PET-MAD-S 1.6 (machine-learned potential) run on rhombohedral SnPd4Ag (space group R3, No. 146) finished: formation energy from the elements = -0.26 eV/atom
MN15-L run on orthorhombic Sb4SiSe4S4 (space group Imm2, No. 44) finished: strong-absorption onset (α = 10 μm⁻¹) = 1.974 eV, reflectance at 589 nm = 34.40 %, refractive index n (λ = 589 nm) = 3.761, extinction coefficient κ (λ = 589 nm) = 0.514, refractive index n (λ = 193 nm) = 1.383, extinction coefficient κ (λ = 193 nm) = 2.014
v2-sregTM run on (11-20) hexagonal Pt2YbB surface (space group P6222, No. 180), slab thickness = 8.9 Å (remark: 4f levels left out) finished: calculated band-gap energy = 0.00 eV
r2SCAN run on Sc3RhNi2Ge3 (space group Amm2) finished: formation energy from the elements = -0.89 eV/atom
HSE12s run on trigonal Sn2NiPd (space group P-3m1, No. 164) finished: calculated band-gap energy = 0.00 eV
B3LYP run on wolframite NbInO4, Cr_{In}, 1 of 4 replaced finished: calculated width of the largest electronic gap close to EF = 4.371 eV, calculated E_gap (HOMO-LUMO) = 4.371 eV, net spin magnetization integrated over the cell = 3 μB, maximum spin magnetic moment on a single atom = 2.618 μB
PET-OMAD-S (machine-learned potential) run on BeZn3SeTe3 (space group Cm) finished: cell volume per atom = 25.1 A^3/atom
DD-r2SCANH run on trigonal BiCdKCl6 (space group P312, No. 149), F_{i}^0, 27-atom host supercell (remark: doubtful) finished: calculated width of the largest electronic gap close to EF = 4.152 eV